* monoclinic InN8ScY6 (P2/m, no. 10): GGA-PBEsol volume 13.7 Å³/atom
* trigonal HgPb2Se3 (P-3m1, no. 164): DFT-LDA (remark: without LO-TO splitting) top optical phonon 146 cm-1